DFT results

## N2H4(ad) → 2 NH2(ad) on Mo(110) (NH precoverage: 7.1 nm⁻²), 1.12 nm² cell
harmonic transition-state theory on r2SCAN+rVV10//rev-vdW-DF2 results
remark: the same calculation in rev-vdW-DF2 missed its lab check on clean surfaces' barriers; the layer has a lower arrangement that the search missed; the search may have missed a lower arrangement of the layer; any barrier to entering the layer is left out
log10 of the unblocked reaction probability per gas-surface encounter at 300 °C (no blocking by the layer): 0.0

## the reaction Rh(acac)(cod)* → Rh(CH3C(O)CHC(CH2)O)(cod)* + H* on Rh(111) precovered with 10.2 H per nm², 1.57 nm² cell, acac: acetylacetonate, cod: 1,5-cyclooctadiene
harmonic transition-state theory on RPBE//rev-vdW-DF2 results
remark: any barrier to entering the layer is left out; may be too fast, as any rise to the separated fragments isn't counted
log10 of the unblocked reaction probability per gas-surface encounter at 300 °C (no blocking by the layer): -20.2